Calculated properties

We ran r2SCAN with HSE06 band edges on a Mg-on-In substitution (Mg<sub>In</sub>) in In2 O5 Ti1 in Pnma (4c site at fractional coordinates (0.17, 0.25, 0.74), growth optimized for forming this defect) (remark: further charges may be stable) and found that its formation energy with Fermi level in mid gap is 1.14 eV.
When the (001) surface of La2BiN in P4/nmm (ending in La over Bi) is calculated with r2SCAN+rVV10, the tensile surface stress averaged over directions is 0.5 N/m.
When the Rb vacancy (V<sub>Rb</sub>) in F6 Ho1 Na1 Rb2 in I4/m is calculated with r2SCAN with HSE06 band edges (remark: further charges may be stable), the unpaired electrons (charge 0) is 1 and the unpaired electrons (charge -1) is 0.00.
When a N-on-Te substitution (N<sub>Te</sub>) in Ge1 Sb2 Te4 in R3m (Wyckoff position 3a at (0, 0, 0.11), chemical potentials most favourable to the defect) is calculated with r2SCAN+rVV10 with HSE06 band edges, the formation energy with Fermi level at valence band top (charge 0) is 2.47 eV and the formation energy with Fermi level at valence band top (charge -1) is 2.47 eV.
We ran HSE06 on the (0001) surface of ZrP2Se6 in R3 (ending in 3 Se over P, from the bulk band edges) and found that its electron affinity is 4.3 eV.
When a K-on-Ba substitution (K<sub>Ba</sub>) in Al1 Ba1 F1 O4 Sr2 in I4/mcm is calculated with r2SCAN with HSE06 band edges (remark: further charges may be stable), the transition level above valence band (0/-1) is 1.09 eV and the transition level below conduction band (0/-1) is 5.03 eV.
We ran HSE06 on the (010) surface of Au1 K3 Sn4 in Pmmn (K-terminated, with Sn beneath, from the bulk band edges) and found that its electron affinity is 1.4 eV.
When the (100) surface of C<sub>18</sub>H<sub>28</sub>Cl<sub>4</sub>N<sub>4</sub>O<sub>10</sub>S<sub>2</sub>Zn in P-1 (H-terminated, with H (out of CH<sub>2</sub>), half a plane of H, C, CH (out of CH<sub>2</sub>) and H beneath, from the bulk band edges) is calculated with HSE06, the ionization energy is 6.2 eV.
We ran r2SCAN+U+rVV10 on Cd3 Cl8 Mn1 in R-3m and found that its calculated band gap is 3.5 eV.
When the (001) surface of V2SiO5 in Fddd (ending in half a plane of V over 2 O) is calculated with r2SCAN+U, the moment within spheres of topmost atoms (V) is 1.29 μB.
When the neutral Mn vacancy (V<sub>Mn</sub>) in Ga6 Mn2 Zr3 in Pmmn (Mn-rich regime) is calculated with r2SCAN, the unrelaxed formation energy is 1.75 eV and the change of net moment is 2.7 μB.
We ran HSE06 on the (001) surface of CH<sub>3</sub>NH<sub>3</sub>AsO<sub>2</sub>·H<sub>2</sub>O in P2<sub>1</sub> (H-terminated, with 2 H (out of 3 H) and C beneath, from the bulk band edges) and found that its ionization energy is 5.0 eV.
When a F-on-S substitution (F<sub>S</sub>) in Ag1 Al1 S4 Zn2 in I-42m (growth conditions most conducive to defect formation) is calculated with r2SCAN with HSE06 band edges (remark: further charges may be stable), the formation energy with Fermi level at valence band top (charge +1) is 0.28 eV and the formation energy with Fermi level at valence band top (charge -1) is 4.99 eV.
We ran r2SCAN+rVV10 with HSE06 band edges on Cu vacancy in CuAsO4 in C2/m (in equilibrium with the phases into which the crystal would decompose) (remark: further charges may be stable) and found that its formation energy with Fermi level at valence band top (charge -3) is 8.99 eV.
When the dilute limit of Bi doping in MnP-type NiSi is calculated with r2SCAN (remark: it replaces Si; with a chemical potential of -0.31 eV for the replaced atom), the heat of solution from its element is 2.61 eV.
When the (10-14) surface of Cu3 Ni1 in R-3m (Cu3 Ni1-terminated, with Cu3 Ni1 beneath) is calculated with r2SCAN, the work function is 4.9 eV.
We ran r2SCAN with HSE06 band edges on B vacancy in Sr2Sc2(B2O5)(BO3)2 in P-1 (site 2i at 0.15 0.84 0.9) and found that its transition level above valence band (-1/-3) is 2.80 eV and its transition level below conduction band (-1/-3) is 3.66 eV.
We ran HSE06 on the (10-14) surface of ordered Sr<sub>0.5</sub>Ca<sub>0.5</sub>Se<sub>0.5</sub>S<sub>0.5</sub> in R3m (SrCaSeS-terminated, with SrCaSeS beneath, from the bulk band edges) and found that its ionization energy is 5.1 eV.
When the neutral Ag vacancy (V<sub>Ag</sub>) in Ag2 Co1 F7 Sc1 in Imma (Ag-rich growth conditions, 4c site at fractional coordinates (0.25, 0.25, 0.25)) is calculated with r2SCAN+U (remark: Another defect let the crystal relax to a form that is 3 meV per atom lower, so the crystal is unstable at 0 K, and these numbers are for the undistorted form), the defect formation energy is 0.5 eV.
When Fe on Dy's site in Dy3AgGeS7 in P63 is calculated with r2SCAN with HSE06 band edges, the unpaired electrons outside 4f shells (charge +2) is 3, the unpaired electrons outside 4f shells (charge +1) is 4, the unpaired electrons outside 4f shells (charge 0) is 5, the unpaired electrons outside 4f shells (charge -1) is 4 and the unpaired electrons outside 4f shells (charge -2) is 3.
When the (10-10) surface of Be4 Na1 O7 Sb1 in P6<sub>3</sub>mc (terminated by half a plane of O, with NaBeSbO beneath, from the bulk band edges) is calculated with r2SCAN, the electron affinity is 2.8 eV.
We ran HSE06 on a N-on-O substitution paired with the Sc vacancy (N<sub>O</sub>–V<sub>Sc</sub>) in cubic Sc<sub>2</sub>O<sub>3</sub> in Ia-3 (remark: shallow levels aren't counted) and found that its highest stable charge is 4 e and its lowest stable charge is -4 e.
When Ge vacancy in Na2Ga2GeO6 in C2/m is calculated with r2SCAN with HSE06 band edges (remark: further charges may be stable), the unpaired electrons (charge +1) is 1, the unpaired electrons (charge 0) is 0.00, the unpaired electrons (charge -3) is 1 and the unpaired electrons (charge -4) is 0.00.
When the Zn vacancy (V<sub>Zn</sub>) in Al1 Ga1 Se6 Zn3 in R3 is calculated with r2SCAN with HSE06 band edges, the transition level above valence band (+2/0) is 0.01 eV, the transition level below conduction band (+2/0) is 2.57 eV, the transition level above valence band (0/-1) is 0.74 eV, the transition level below conduction band (0/-1) is 1.84 eV, the transition level above valence band (-1/-2) is 1.47 eV and the transition level below conduction band (-1/-2) is 1.11 eV.
When the (110) surface of Ge2 O6 Si1 in C2/c (O-terminated, with Ge beneath) is calculated with r2SCAN, the empty surface states below conduction bottom is 0.37 eV and the tensile surface stress averaged over directions is 1.1 N/m.
When the (10-10) surface of NiAs-type CrSb (Sb-terminated, with 2 Cr beneath) is calculated with r2SCAN, the tensile surface stress averaged over directions is -0.2 N/m.
We ran DD-RSH-CAM on H at an interstitial site (H<sub>i</sub>) in Mg3 S1 Se2 in Cc and found that its transition level above valence band (+1/-1) is 2.77 eV and its transition level below conduction band (+1/-1) is 2.04 eV.
We ran HSE06 on a Ga-on-In substitution paired with a N-on-O substitution (Ga<sub>In</sub>–N<sub>O</sub>) in bixbyite In<sub>2</sub>O<sub>3</sub> (remark: the host may rearrange around Ga_In–N_O(+4); shallow levels aren't counted) and found that its highest stable charge is 4 e.
We ran r2SCAN+U on the (11-20) surface of 2H-BaMnO<sub>3</sub> in P6<sub>3</sub>/mmc (O-terminated, with BaMnO beneath) and found that its moment within spheres of topmost atoms (Mn) is 2.47 μB.
We ran r2SCAN on the (01-12) surface of Ni3 Pd2 in R-3m (Pd-terminated, with Ni beneath) and found that its surface energy is 1.6 J/m2.
We ran r2SCAN+rVV10 on ZrWMoO8 in P3m1 and found that its exfoliation energy is 31.7 meV/Å², its exfoliation energy is 88 meV/atom and its layer step in vacuum level is 0.28 eV.
We ran r2SCAN+rVV10 with HSE06 band edges on an As-on-Ge substitution (As<sub>Ge</sub>) in alpha-GeS and found that its zero phonon line (hole capture at charge -1) is 0.94 eV, its relaxation energy (hole capture at charge -1) is 0.67 eV, its mean phonon energy (hole capture at charge -1) is 13 meV, its lower bound on the Huang Rhys factor (hole capture at charge -1) is 52.4 and its classical barrier to nonradiative capture (hole capture at charge -1) is 0.03 eV.